formula & space group & case & functional & N(E) within ~0.4 eV of E$_{F}$ [states/eV per atom] \\
\hline
Zn2Pt19Ag15 & P1 & close pair & GGA-PBEsol & 0.695 \\